| Compound | Symmetry | Case | Functional | Remark | Result |
|---|---|---|---|---|---|
| lone Na atom on a substrate-free pristine GaSe single layer | - | where it lands | r2SCAN+rVV10 | - | Bader charge on the Na atom 0.85 e; shortest Na-Se distance 2.93 Å |
| reactant complex of the gas-phase abstraction Rh(cod)Cp + CH3 → Rh(cyclo[CH2CH2CHCHCH2CHCHCH])Cp + CH4 | - | doublet; cod: 1,5-cyclooctadiene | ωB97M-V//ωB97X-D3(BJ) | not checked against measurements | relative enthalpy ΔH at 298 K (isolated reactants taken as zero) -6.4 kJ/mol |
| the Rh vacancy on Rh/Si-terminated MnP-type RhSi(010) | - | ideal cut | PBEsol | the same calculation in r2SCAN missed its lab check on pure metals' adatoms | Em (∥ [100]) 1.04 eV; diffusion activation energy Q = E_f + Em along [100], stoichiometric crystal at 300 °C 1.89 eV |
| Ir_6 cluster on α-cristobalite SiO2(101) with 4.9 single silanols per nm² | - | lowest form found, unreacted with the surface | PBEsol | the same calculation in r2SCAN+rVV10 missed its lab check; may include a change of the surface itself; rests on an intact structure that is metastable against reacting with the surface; a cluster reacted with the surface in this method; the flat form isn't level | average adatom–adatom binding energy per atom of the cluster, isolated-adatom reference (positive = attractive) 2.99 eV; energy required to detach a single atom from the cluster onto the bare surface as an isolated adatom 4.95 eV; energy per atom above the bulk-metal reference 3.27 eV; binding energy per atom relative to free atoms (positive = bound) 5.11 eV; reaction energy for dissociation into adsorbed fragments of 4 and 2 atoms 5.31 eV; reaction energy for dissociation into adsorbed fragments of 3 and 3 atoms 6.08 eV |
| polar Pca2₁ ZrO2 containing Lu on 6.25% of cation sites together with compensating O-site vacancies on 1.56% of O sites | - | stress-free, one quasi-random Zr30Lu2O63 cell, lowest unconstrained path found for polarization reversal in 32 formula units | r2SCAN+rVV10 | - | volume per cation site (TS) 34.08 Å3; calculated bandgap (at the transition state) 4.19 eV |
| Al5Y3O12 garnet | - | substitutional silicon impurity at the yttrium site | r2SCAN | - | Bader charge of the Si atom in charge state +1 3.26 e; Bader charge of the Si atom in charge state 0 2.42 e; Bader charge of the Si atom in charge state -1 1.66 e |
| beta-Si3N4 | P63/m | C on Si's site next to C on Si's site, charge +1, Cs symmetry, local vibrational mode: the highest of 5, mainly a stretch of N-C | HSE06 at r2SCAN's lattice | - | harmonic frequency 1336 cm⁻¹ |
| scandium-doped wurtzite GaN (16.7% of cation sites) | - | (0001) film at -1% biaxial strain, one quasi-random Ga40Sc8N48 cell, uniform polarization reversal through the layered hexagonal structure | LDA | the same calculation in r2SCAN+rVV10 missed its lab check; real films switch at far lower fields | intrinsic coercive field from max. dE/dP along the path, forward switching 39.7 MV/cm; ideal coercive field from the steepest point of the switching energy profile, backward 40.0 MV/cm |
| cubic Pt | Fm-3m | γ-line for a rigid shift of 1/6[11-2] on the (111) plane, beside an intrinsic fault, as in twinning | PBEsol on r2SCAN geometries | not checked against measurements | γ_usf above the defect-free crystal, relaxed only along the plane normal 438 mJ/m²; generalized stacking fault energy (GSFE) at the end of the slip path, referenced to the perfect crystal, relaxed only normal to the fault plane 324 mJ/m² |
| O vacancy in the vicinity of the a-InGaZnO4/a-HfO2 interface | - | 4.1 Å into the amorphous InGaZnO4 from interface 2, at a site bonded to 1 Ga + 3 In | r2SCAN | one site in one model; one charge is only metastable; the glass itself may hold the carrier; the defect moves or rebonds away from this site; a nearby site is lower; a lower state of another sort isn't counted; a lower structure may be missing; the same calculation in HSE06 missed its lab check | (+2/+1) charge transition level above the VBM of amorphous InGaZnO4 1.68 eV; (+2/0) charge transition level above the VBM of amorphous InGaZnO4 1.67 eV |
| Mo(110) with adsorbed Mo(PF3)3 | - | - | RPBE//rev-vdW-DF2 | the same calculation in rev-vdW-DF2 missed its lab check | formation energy relative to Mo(s), HF(g), PH3(g) and H2(g) -4.38 eV |
| amorphous InGaZnO_x (In/Ga/Zn molar ratio 4/2/3) | - | O atom (bonded to 2 In and 2 Zn; 2.95 Å from the defect) at an O vacancy (charge 0; the missing O was bonded to 3 In and 1 Zn; nearest metals In at 1.7 Å, In at 2.1 Å, Zn at 2.4 Å, In at 2.7 Å and Zn at 3.1 Å) | r2SCAN | such values missed their lab check; a learned potential made the glass; it may ionize in a larger cell | ¹⁷O QCC (C_Q) -3.43 MHz; ηQ 0.52 |